Simulation summary

Within DFT-HSE06, As6Cu6HfZr2 (P-31m) (remark: doubtful: it includes the strain energy of another functional's geometry) is found to have a mixing energy relative to Cu2HfAs2 and Cu2ZrAs2 in the P-3m1 structure of 0.468 meV per atom.